Simulation summary

LAK with a full core hole on r2SCAN geometries run on a-InGaZnO₄ (cooling rate 270 K/ps), O atom (neighbours Ga at 1.84 Å (which has 4 O), Ga at 1.95 Å (5 O), In at 2.13 Å (5 O)), pristine structure from quench run 3, 1 eV line broadening, absolute energy scale set by the measured peak of ZnO (remark: such values missed their lab check; a learned potential made the glass) finished: O K-edge onset energy (σ = 0.25 Mb) = 532.04 eV, centroid energy of the O K-edge absorption spectrum between 528 and 548 eV = 538.68 eV, O K-edge NEXAFS peak position (1st of 4) = 533.7 eV, O K-edge photoabsorption peak location (no. 2 of 4) = 537.8 eV, position of the 3rd of 4 oxygen K-edge X-ray absorption peaks = 539.7 eV, O K-edge XAS peak position (4th of 4 peaks) = 545.2 eV